Simulation summary

formula, space group, system, theory, remark, Si-29 contact hyperfine constant [MHz], axial component b of the ²⁹Si hyperfine tensor (A∥ = a + 2b) [MHz]
4H-SiC, P63mc, "P on Si's site next to Ti on Si's site, 4H polytype, charge 0, spin 1/2, on the quasi-cubic site of Si and the quasi-cubic site of Si, about C1 symmetry, nucleus: Si with 4 C at 1.87 to 1.90 Å, 3.03 Å from the atom with the most spin", DFT-HSE06, the isotropic part lacks core polarization, -22.5, -0.73